First-principles data

[ωB97X-D3(BJ)] gaseous Fe(CO)4(PMe3)⁺, doublet, cation of: tetracarbonyl(trimethylphosphine)iron: Hirshfeld partial charge on iron = -0.01 e, minimum Hirshfeld fragment charge of one carbonyl ligand = 0.10 e, maximum Hirshfeld partial charge among the CO ligands = 0.13 e, total Hirshfeld charge on trimethylphosphine (PMe3) = 0.52 e, Fe Hirshfeld spin population = 0.86, lowest CO ligand spin population (Hirshfeld) = 0.01